Calculated properties

crystal; space group; system; functional; remark; result
Fe5Sn; P-3m1; neutral Fe vacancy (next to 11 Fe and 3 Sn), 36-atom cell, Sn-rich; DFT-HSE06; doubtful: it includes the strain energy of another functional's geometry; defect formation energy 0.8 eV
LaFe2; Fd-3m; -; DFT-PBEsol; -; "DOS near E_F (about ±0.4 eV) 1.119 states/eV per atom; spin polarization around the Fermi energy -45.33 %; highest spin magnetic moment among all atomic sites 1.918 μ_B"